DFT-r2SCAN run on Cu3PSe4 in Pmn21 finished: distance from phosphorus to the furthest atom in its first coordination sphere = 2.283 Å